r²SCAN+rVV10 run on AgTe bilayer finished: normal stiffness = 50.5 GPa/nm, interlayer sliding stiffness = 20.4 GPa/nm, gap between the layers' outermost nuclei = 3.031 Å
r²SCAN+rVV10 run on LaTe3 bilayer finished: normal stiffness = 46.3 GPa/nm, interlayer sliding stiffness = 12.3 GPa/nm, gap between the layers' outermost nuclei = 3.771 Å
r²SCAN+rVV10 run on bilayer BaCNSCl(H2O) (remark: this method failed a lab check: normal stiffness) finished: normal stiffness = 42.8 GPa/nm
r²SCAN+rVV10 run on TaSe2 bilayer finished: normal stiffness = 67.2 GPa/nm, interlayer sliding stiffness = 21.8 GPa/nm, gap between the layers' outermost nuclei = 3.098 Å
r²SCAN+rVV10 run on TaRuTe4 bilayer finished: normal stiffness = 43.7 GPa/nm, interlayer sliding stiffness = 19.4 GPa/nm, gap between the layers' outermost nuclei = 2.779 Å
r²SCAN+rVV10 run on GaSe bilayer finished: normal stiffness = 40.5 GPa/nm, interlayer sliding stiffness = 11.8 GPa/nm, gap between the layers' outermost nuclei = 3.300 Å
r²SCAN+rVV10 run on Nb3GeTe6 bilayer finished: normal stiffness = 61.7 GPa/nm, interlayer sliding stiffness = 16.9 GPa/nm, gap between the layers' outermost nuclei = 3.307 Å
r²SCAN+rVV10 run on Ta2AgS4 bilayer finished: normal stiffness = 76.9 GPa/nm, interlayer sliding stiffness = 11.8 GPa/nm, gap between the layers' outermost nuclei = 3.035 Å
r²SCAN+rVV10 run on bilayer InTe finished: normal stiffness = 32.2 GPa/nm, interlayer sliding stiffness = 11.2 GPa/nm, gap between the layers' outermost nuclei = 3.365 Å
r²SCAN+rVV10 run on YAgP2Se6 bilayer finished: normal stiffness = 41.1 GPa/nm, interlayer sliding stiffness = 17.5 GPa/nm, gap between the layers' outermost nuclei = 3.153 Å
r²SCAN+rVV10 run on Cu2Cl(OH)3 bilayer (remark: this method failed a lab check: normal stiffness) finished: normal stiffness = 137.4 GPa/nm
r²SCAN+rVV10 run on HfGeTe4 bilayer finished: normal stiffness = 40.7 GPa/nm, interlayer sliding stiffness = 24.7 GPa/nm, gap between the layers' outermost nuclei = 0.647 Å